- Ba3YHf2O9 (P-3m1), neutral Ba vacancy (site 2 of 2), 30-atom cell, from the pure elements: HSE06 hybrid DFT (remark: doubtful: it includes the strain energy of another functional's geometry) formation energy 10.60 eV
- NiAs-type ScTe (P63/mmc, #194), Sn_Sc, 1-in-24 replacement: DFT (PBEsol) substitution energy 2.80 eV
- Br6GeRbSb (P312, #149), (11-20)-oriented surface, 7.2 Å thick film: DFT (PBEsol) ionization potential 6.14 eV
- Al3As2GaSb2 (P3m1, #156): DFT (PBEsol) lowest optical phonon at the zone centre (negative if imaginary) 41.22 cm⁻¹
- MgZnAl4O8 (Amm2): DFT (PBEsol) static dielectric constant 14.9
- Al2MgSe4 (I-42m, #121), As_Se, 1-in-20 replacement: HSE06 hybrid DFT computed gap between filled and empty levels 1.666 eV, net spin moment of the cell 1 μB, largest spin moment on one atom 0.425 μB
- AsC2PTi4 (P-6m2, #187), (11-20)-oriented surface, 6.3 Å thick film: DFT (PBEsol) work function 3.97 eV
- L10 RhV, In_Rh, 1-in-16 replacement: DFT (PBEsol) density of states within about 0.4 eV of the Fermi level 0.988 states/eV per atom
- Au2Ag8Zn, (001) film, about 12 Å thick (on the ordered crystal's own axes), with Mg for the outermost Ag: HSE06 hybrid DFT density of states within about 0.2 eV of the Fermi level 0.262 states/eV per atom
- titanite-type CaGe2O5 (C2/c, #15): HISS computed widest gap near the Fermi level 5.734 eV, computed gap between filled and empty levels 5.734 eV
- HfZn3Zr2 (P4/mmm, #123): PET-OMat-S (machine-learned potential) bulk modulus 108 GPa
- IrMg3Zn8 (P3m1, #156), neutral Zn_Mg (next to 3 Ir, 1 Mg and 12 Zn), 36-atom supercell, referenced to the pure elements: DFT-LDA (remark: doubtful: it includes the strain energy of another functional's geometry) formation energy 1.27 eV
- Ru2Ti3 (P4/mmm, #123), neutral Ti_Ru (site 2 of 2), 40-atom simulation cell, Ru-rich chemical potentials: PET-OMAD-S (machine-learned potential) formation energy 2.77 eV
- NiPt9Ta2 (P4/mmm, #123), neutral Ta_Pt (site 1 of 4), 24 atoms/cell: DFT (PBEsol) density of states within about 0.4 eV of the Fermi level 0.600 states/eV per atom, net spin moment of the cell 0.000 μB, largest spin moment on one atom 0.000 μB
- OSiSr3 (Pnma, #62), (001)-oriented surface, 7.0 Å thick film: HSE06 hybrid DFT mean distance to the nearest neighbour 2.591 Å, distance between the film's outermost nuclei 6.071 Å, shortest distance between two atoms 2.390 Å
- Cu4Pt5 (I4/mmm, #139), (100)-oriented surface, 12.1 Å thick film: DFT (PBEsol) surface energy 1.95 J/m²